## cubic Ca2Ge, temperature: 900
scattering in proportion to the density of states in r2SCAN with spin-orbit coupling results
Seebeck coefficient without doping at 900 K, with scattering in proportion to the density of states: -539 μV/K